ZnIn6Sb2 [P-62m] | r²SCAN+rVV10 | interband ε2 (3 eV) 12 | interband ε2 (5 eV) 2.5